With RPBE, we obtain for diffusion of the pair of substitutional Ta and a vacancy on Al sites along the Σ5 (210)[001] symmetric tilt grain boundary in L12 Al3Sc (remark: not checked against measurements) a segregation energy from the same defect in bulk Al3Sc (negative if bound) of -1.13 eV.